DFT results

Q: What does r2SCAN on HSE06 geometries give for C on Si's site in α-quartz SiO2 (P3221) (charge -1, spin 1/2, about C1 symmetry, nucleus: O with 1 C at 1.36 Å and 1 Si at 1.63 Å, 1.36 Å from the atom with the most spin, the higher in isotropic coupling's size of 2 such) (remark: this charge is never the stable one)?
A: The ¹⁷O quadrupolar coupling constant C_Q is -9.04 MHz and the atomic spin population (Voronoi partitioning) is 0.085 electrons.